Crystal  System  Functional  Remark  Result
Si(100)-(2×1), with one H on each dimer atom  etch step (*Si)2(*SiH)SiH + HCl(g) → (*Si)2SiHCl + *SiH2 (HCl breaking the Si-Si dimer bond; biaxially strained by -2%), 1.14 nm² cell  transition-state theory on RPBE//r²SCAN+rVV10  r2SCAN+rVV10 missed its lab check on barriers  log10 reaction rate (s⁻¹ per free site, from gas, 1 Torr, 25 °C) -24.0; log10 reaction rate (s⁻¹ per free site, from gas, 1 Torr, 250 °C) -12.3; log10 reaction rate (s⁻¹ per free site, from gas, 1 Torr, 600 °C) -6.0
OH-terminated amorphous SiO₂ (4.1 OH nm⁻²)  etch step (*O)2SiF2 + HBr(g) → (*O)SiBrF2 + *OH (HBr breaking the Si-O back bond; once the site has reacted with 1 HF), at the Si that starts bonded to F at 1.57, F at 1.58, O at 1.60 and O at 1.61 Å, whose 1.61 Å bond breaks, 1.45 nm² cell  transition-state theory on HSE06-D3(BJ)//r²SCAN+rVV10  r2SCAN+rVV10 missed its lab check on barriers; one patch of a glass that a learned potential made; one site of one small amorphous model; the surface is metastable, as it has a lower form  log10 reaction rate (s⁻¹ per free site, from gas, 1 Torr, 25 °C) -14.1; log10 reaction rate (s⁻¹ per free site, from gas, 1 Torr, 250 °C) -7.2; log10 reaction rate (s⁻¹ per free site, from gas, 1 Torr, 600 °C) -3.4; log10(k/s⁻¹) for barrier crossing from the adsorbed state at 25 °C -11.5; log10(k/s⁻¹) for barrier crossing from the adsorbed state at 250 °C -1.5; log10(k/s⁻¹) for barrier crossing from the adsorbed state at 600 °C 3.8
Ge(111) with a monolayer of Br (one on each outermost Ge atom)  etch step (*Ge)3GeBr + HBr(g) → (*Ge)2GeBr2 + *GeH (HBr breaking the Ge-Ge back bond), 1.25 nm² cell  transition-state theory on HSE06-D3(BJ)//r²SCAN+rVV10  r2SCAN+rVV10 missed its lab check on barriers  log10 reaction rate (s⁻¹ per free site, from gas, 1 Torr, 25 °C) -50.2; log10 reaction rate (s⁻¹ per free site, from gas, 1 Torr, 250 °C) -27.6; log10 reaction rate (s⁻¹ per free site, from gas, 1 Torr, 600 °C) -15.4; log10(k/s⁻¹) for barrier crossing from the adsorbed state at 25 °C -44.7; log10(k/s⁻¹) for barrier crossing from the adsorbed state at 250 °C -20.8
clean Si(001)-(2×1) with one Ge substituted at the closest like top-layer site that is not bonded to the reaction site  reaction GeH4(g) → GeH3* + H* (dissociative adsorption) at the two atoms of one dimer (bare Si and bare Si), 2.36 nm² cell  transition-state theory on rev-vdW-DF2//r²SCAN+rVV10  r2SCAN+rVV10 missed its lab check on barriers  base-10 logarithm of the per-site rate (s⁻¹, per free site) of barrier crossing from the gas at 1 Torr and 400 °C 2.6; base-10 logarithm of the per-site rate (s⁻¹, per free site) of barrier crossing from the gas at 1 Torr and 600 °C 2.7; base-10 logarithm of the per-site rate (s⁻¹, per free site) of barrier crossing from the gas at 1 Torr and 800 °C 2.8; base-10 logarithm of the per-site rate (s⁻¹, per free site) of barrier crossing from the gas at 1 Torr and 1000 °C 2.9; log10(k/s⁻¹) from the adsorbed state at 400 °C 9.2; log10(k/s⁻¹) from the adsorbed state at 600 °C 9.9
β-Si₃N₄(0001) with NH₂ and NH coverages of 6.0 and 6.0 nm⁻²  etch step (*N)2(*NH)SiF + HF(g) → (*N)2SiF2···*NH2 (HF adding across the Si-N back bond (to *NH); biaxially strained by -4%), 1.38 nm² cell  transition-state theory on RPBE//r²SCAN+rVV10  r2SCAN+rVV10 missed its lab check on barriers; a lower path may exist  log10 reaction rate (s⁻¹ per free site, from gas, 1 Torr, 25 °C) -23.1; log10 reaction rate (s⁻¹ per free site, from gas, 1 Torr, 250 °C) -12.2; log10 reaction rate (s⁻¹ per free site, from gas, 1 Torr, 600 °C) -6.4; log10(k/s⁻¹) for barrier crossing from the adsorbed state at 25 °C -16.4; log10(k/s⁻¹) for barrier crossing from the adsorbed state at 250 °C -4.3